Calculated properties

| formula | symmetry | case | method | remark | result | measured |
|---|---|---|---|---|---|---|
| NbO4V | I-4m2 | (100)-oriented surface, slab thickness = 3.9 Å | GGA-PBE | - | surface energy γ 0.5 J/m² | - |
| Al4Bi3LaO12 | Im-3m | - | MACE-MPA-0 (machine-learned potential) | - | E_form -2.5 eV/atom | - |
| Li4PCl | R-3m | - | LAK | doubtful | hole conductivity effective mass (directional harmonic mean) 0.602 m0 | - |
| Rh3W | P63/mmc | (0001)-oriented surface, slab thickness = 8.7 Å | GGA-PBE | - | computed bandgap energy 0.0 eV | - |
| platinum ditelluride | - | (10-10)-oriented film, ca. 14 Å thick, outermost tellurium exchanged for sulfur | LDA | doubtful | density of states within about 0.2 eV of the Fermi energy 0.494 states/eV per atom | - |
| tungsten diselenide | - | neutral point defect Va_Se in a sheet, Se-rich environment, 36 atoms per supercell | r²SCAN | doubtful: it includes the strain energy of another functional's geometry | formation enthalpy 2.9 eV | - |
| h-tungsten trioxide | P6/mmm | (11-20)-oriented surface, slab thickness = 5.0 Å | r²SCAN | - | WF 5.9 eV | WO3 (phase not stated): work function = 6.7 eV (approximate, oxide layer formed on WSe2) |
| Hf2O8TiZr | I-42m | neutral point defect Va_Hf, supercell size: 24 atoms, reference: pure elements | MACE-MPA-0 (machine-learned potential) | - | formation enthalpy 15.9 eV | - |